Within r2SCAN meta-GGA, Ga<sub>5</sub>RhRu<sub>4</sub> (space group P4/mmm) is found to have a Fermi-level DOS projected onto Ru 4d orbitals (per eV per Ru atom) of 1.43, a Fermi-level DOS projected onto Rh 4d orbitals (per eV per Rh atom) of 0.40, a Fermi-level DOS projected onto Ga 4s orbitals (per eV per Ga atom) of 0.017 and a Fermi-level DOS projected onto Ga 4p orbitals (per eV per Ga atom) of 0.12.

Within r²SCAN+U, Pu<sub>3</sub>ZnBa<sub>4</sub>O<sub>12</sub> (space group P-1) is found to have a shortest Pu–O distance of 2.06 Å, a shortest Zn–O distance of 2.10 Å and a shortest Ba–O distance of 2.79 Å.